formula  case  method  remark  log10 of the net rate per site in s⁻¹ at 150 °C, ignoring competing reactions  log10 of the net rate per site in s⁻¹ at 250 °C, ignoring competing reactions  log10 of the net rate per site in s⁻¹ at 350 °C, ignoring competing reactions
amorphous SiO2 with 4.1 OH per nm²  reaction O-[C3H9Si]* + Mo(NtBu)2(NMe2)2 → O-Mo(NtBu)2(NMe2)* + [C3H9Si]NMe2 (Mo(NtBu)2(NMe2)2 = bis(tert-butylimido)bis(dimethylamido)molybdenum) at a full inhibitor layer of (dimethylamino)trimethylsilane (bound by SiMe3(NMe2) + H* → SiC3H9* + C2H7N; 2.8 per nm²), 1.45 nm² cell, gas at 10 Pa  transition-state theory on rev-vdW-DF2//r²SCAN+rVV10  not checked against measurements; from a constrained structure, not a true saddle; one patch of a glass that a learned potential made; the slab has a lower form; with estimated vibrations  -32.7  -28.0  -24.8